At the r²SCAN level, rhombohedral C2 N3 Zr5 [R-3m] shows a density of states within about 0.4 eV of the Fermi level of 0.248 states/eV per atom.

At the GGA-PBEsol level, Fe substituting for Co in CoNi2S4 [Fddd] (1 in 4) (remark: doubtful) shows a density of states within about 0.4 eV of the Fermi level of 0.509 states/eV per atom.

At the HSE06@PBE level, the (010) surface of GeSi2N4 [P21/m] (4.4 Å film) shows a computed smallest direct gap of 2.022 eV.

According to rSCAN, rhombohedral Pt1 Rh1 [R-3m] has a density of states within about 0.4 eV of the Fermi level of 1.498 states/eV per atom.

At the GGA-PBEsol level, a (110) film of MoNi (about 11 Å thick ({100} on the underlying cubic axes), with Ag for the outermost Ni) shows a density of states within about 0.2 eV of the Fermi level of 0.788 states/eV per atom.

When ZnO (P63mc) is measured, the ionisation energy is 7.4 eV. According to PBE0@PBE, the (110) B3 ZnO surface (d_slab = 4.9 Å) has an ionization potential of 7.8 eV.

At the HSE level, the (101) tetragonal Se1 Tl1 surface [I4/mcm] (d_slab = 10.3 Å) shows an ionization potential of 5.3 eV.

According to optB86b-vdW, the (10-10) δ′-NbN surface [P63/mmc] (d_slab = 12.9 Å) (remark: doubtful: it includes the strain energy of another functional's geometry) has a surface energy of 2.7 J/m².

According to LDA, a two-dimensional crystal of trigonal S1 Se1 Zr1 [P3m1] (5-layer-thick film) (remark: doubtful) has an ionization potential of 5.9 eV.

At the LDA level, a sheet of MnI2 [P-3m1] (1 layer) (remark: not the ground state) shows a largest spin moment on one atom of 4.218 μB.

According to rigid-ion Morse (force field), monoclinic Ba2 Co3 O6 Sr1 [C2] has a shear modulus (Hill average) of 26.26 GPa, a Young's modulus (Hill average) of 70.03 GPa, a highest zone-centre vibration of the computed cell of 655.2 cm⁻¹, an energy of mixing from BaCoO2 and SrCoO2 in the P3121 structure of -0.750 meV/atom, a Poisson's ratio (Hill average) of 0.334 and a longitudinal speed of sound in a polycrystal of 4.460 km/s.

According to SevenNet-l3i5 (machine-learned potential), a neutral Ga vacancy in Ga2TiO5 [C2/c] (32-atom cell, from the pure elements) has a defect formation energy of 8.0 eV.

At the GGA-PBE level, rhombohedral As1 Sb3 [R-3m] shows a volume of 30 Å³ per atom.

At the GGA-PBEsol level, the (11-20) surface of wurtzite AlSb [P63mc] (8.7 Å film) shows a surface energy of 0.6 J/m².

According to GGA-PBEsol, orthorhombic As1 Co1 Pd1 [Pnma] has a density of states within about 0.4 eV of the Fermi level of 0.492 states/eV per atom.

At the rVV10 level, a two-dimensional crystal of CdI2-type FeBr2 (1 monolayer) shows a net moment of 1.3 μB per atom.

At the PET-OMAD-S (machine-learned potential) level, the (010) surface of In3AlGa2P3As3 [Cm] (18.3 Å film) shows a surface energy of 0.5 J/m².

According to r²SCAN, the (010) orthorhombic Al1 As3 Ga1 In1 surface [Imm2] (d_slab = 8.2 Å) (remark: doubtful: it includes the strain energy of another functional's geometry) has a surface energy of 0.7 J/m².

At the r²SCAN+D3(BJ) level, a Cl dopant on a Se site (site 1 of 3) in trigonal Mo1 Nb1 Se3 Te1 [P3m1] (1/12 substitution) (remark: doubtful: the cells may differ in a second way, such as a distortion that only some of them made, so their differences needn't come from the stated change) shows a density of states within about 0.4 eV of the Fermi level of 0.539 states/eV per atom.

According to GGA-PBE, a neutral Ba vacancy (site 1 of 2) in tetragonal ordered Ba0.75Ca0.25FCl [I4mm] (supercell size: 24 atoms) has a computed widest gap near the Fermi level of 2.792 eV and a computed gap between filled and empty levels of 2.289 eV.

According to PBE+D3(BJ), monoclinic Cl3 Ge1 Rb1 [P21/m] (remark: doubtful: it includes the strain energy of another functional's geometry) has an energy of formation of -1.5 eV per atom.

According to PBE0@PBE, a two-dimensional crystal of orthorhombic ordered W0.5Mo0.5S0.5Te1.5 [Pmc21] (1 monolayer) has a computed band gap of 2.3 eV.

At the WC level, the (111) surface of L12 PtNi3 [Pm-3m] (8.4 Å film) shows a computed band gap of 0.0 eV.

At the GGA-PBE level, As substituting for S (site 1 of 2) in WSeS [P-6m2] (1 in 12) (remark: doubtful: it includes the strain energy of another functional's geometry) shows a substitution energy of 2.1 eV.

At the GGA-PBEsol level, the (001) monoclinic ordered Zr0.4Ti0.6N surface [C2/m] (d_slab = 9.8 Å) shows a surface energy of 2.2 J/m².

At the GGA-PBE level, monoclinic Hf4 In5 Ta2 [C2/c] shows a density of states within about 0.4 eV of the Fermi level of 0.829 states/eV per atom and an energy of mixing from Ta6In5 and Hf6In5 in the P63/mmc structure of -27.95 meV/atom.

According to GGA-PBEsol, a neutral S vacancy in 2H-LiNbS2 (supercell size: 32 atoms) has a computed widest gap near the Fermi level of 0.415 eV and a computed gap between filled and empty levels of 0.415 eV.

According to MACE-MPA-0 (machine-learned potential), orthorhombic Au1 Cu1 Sn8 [C222] has a volume of 25 Å³ per atom.

According to r²SCAN, a neutral Mg-on-Li antisite in Li2MgAg4Zn [R-3m] (32-atom cell, from the pure elements) (remark: doubtful: it includes the strain energy of another functional's geometry) has a defect formation energy of 0.0 eV.

According to r²SCAN+SOC, the (11-20) surface of alpha-MoB2 [P6/mmm] (10.6 Å film) (remark: doubtful: it includes the strain energy of another functional's geometry) has a surface energy of 2.2 J/m².

According to PBE+D3(BJ), a two-dimensional crystal of rhombohedral ordered Hf0.5Zr0.5NI [R3m] (1 monolayer) (remark: doubtful) has an ionization potential of 5.0 eV.

According to PET-OMat-S (machine-learned potential), a two-dimensional crystal of Mo3 S1 Se5 (remark: doubtful: the cell and its end members may not have kept one structure) has an energy of mixing from MoS2 and MoSe2 as such sheets of 0.465 meV/atom.